MnRh in Pm-3m | DFT (PBEsol) (remark: not the ground state) | theoretical band gap E$_{g}$: 0.00 eV
intermetallic YScAuAg in #216 | rSCAN | enthalpy of formation: -0.61 eV per atom
zirconium arsenide Zr$_{2}$As in #139 | DFT (PBEsol) | cell volume per atom: 19.1 Å³ per atom
barium tantalum niobium fluoride BaTaNbF$_{6}$ in #149 | HSE06 hybrid DFT | density ρ: 6.439 g cm⁻³ | mean nearest-neighbour distance: 2.223 angstrom | length of lattice vector a: 4.761 angstrom | lattice parameter c: 6.900 angstrom | mean interatomic distance between tantalum and its 6 nearest neighbouring atoms: 2.177 angstrom | mean interatomic distance between niobium and its 6 nearest neighbouring atoms: 2.212 angstrom
titanium selenide Ti$_{3}$Se in #63 | r2SCAN+rVV10 | cell volume per atom: 16.1 Å³ per atom
K2InBr5 in C2 | r2SCAN+D3(BJ) (remark: doubtful: it includes the strain energy of another functional's geometry) | enthalpy of formation: -1.66 eV per atom
Hf$_{2}$Ta$_{2}$CN$_{3}$ in #99, constrained to the Hf$_{2}$Zr$_{2}$CN$_{3}$ lattice | r2SCAN meta-GGA | mean nearest-neighbour distance: 2.229 angstrom | ⟨d⟩ from the Ta site to its 6 NNs: 2.295 angstrom
TlSbF$_{6}$ in #148 | DFT (PBEsol) | lowest optical-branch frequency at the BZ center (negative for an imaginary mode): 30.94 cm-1 | direction-averaged optical dielectric constant: 2.499 | direction-averaged n(0): 1.581 | n$_{e}$ − n$_{o}$: 0.026
ordered CsPbICl$_{1.5}$Br$_{0.5}$ in #38, under +5.4% shear between [100] and [001] | SG4 | lowest optical-branch frequency at the BZ center (negative for an imaginary mode): 11.11 cm-1
sodium silver scandium chloride Na$_{2}$AgScCl$_{6}$ in #148 | DFT (PBEsol) | direction-averaged optical dielectric constant: 3.505 | direction-averaged n(0): 1.872 | n$_{e}$ − n$_{o}$: 0.031
ordered Cd$_{0.75}$Zn$_{0.25}$S in #215, external pressure of 6 GPa | HSE06 hybrid DFT | theoretical band gap E$_{g}$: 2.40 eV
cadmium tin oxide Cd$_{2}$SnO$_{4}$ in #55, uniaxial strain ε = +0.75% along [001] | GW (G₀W₀@HSE06) | theoretical minimum vertical band gap: 2.184 eV
copper vanadium sulfide Cu$_{2}$VS$_{4}$ in #111, ε$_{biax}$ = +2.4% in the (001) plane, all other strains zero | r2SCAN+rVV10 | theoretical band gap E$_{g}$: 0.00 eV
Cs2SrZnI2Br4 in I4/mmm | vdW-DF-cx | cell volume per atom: 36.5 Å³ per atom
GaAl$_{5}$N$_{5}$Sb in #146 | HSE06 hybrid DFT | theoretical minimum vertical band gap: 1.830 eV
InAl3Sb4 in P3m1, +3% biaxial strain in the (11-20) plane | HSE06 hybrid DFT (remark: without LO-TO splitting) | highest phonon wavenumber at q = 0 (without LO–TO splitting): 310 cm-1